Calculated properties

| Compound | Space group | Functional | E_f [eV/atom] |
|---|---|---|---|
| YAlHfO₅ | C2/c | PBE | -3.30 |